Simulation summary

According to RPBE, a two-dimensional (2D) nanosheet of As2SeS2 (biaxial in-plane strain ε = +2%) has a conduction-band effective mass of 1.20 m₀.
At the DFT-PBE level, a two-dimensional (2D) nanosheet of In4TeSeS2 (+1% in-plane uniaxial strain perpendicular to the shortest lattice vector) shows a conduction-band effective mass of 0.21 m₀.
According to DFT (LDA), tetragonal Sr3SnTi2O9 (P4/mmm) has a conduction-band effective mass of 0.61 m₀.
According to DFT-PBE, orthorhombic ZrSiO4 (zirconium orthosilicate) (Imm2) has a conduction-band effective mass of 0.68 m₀.
At the DFT-r2SCAN level, trigonal CdZnSSe (P3m1) (ε_biax = +1.5% in the (0001) plane) shows a conduction-band effective mass of 0.14 m₀.
At the DFT-PBEsol level, rhombohedral Y3ScO6 (R3) (ε_biax = +1% in the (10-10) plane) (remark: doubtful) shows a conduction-band effective mass of 0.65 m₀.
At the DFT-PBEsol level, vacancy-ordered double perovskite cesium tin(IV) chloride shows a conduction-band effective mass of 0.55 m₀.
According to rVV10, a two-dimensional (2D) nanosheet of HfZrSe4 (remark: doubtful) has a conduction-band effective mass of 0.29 m₀.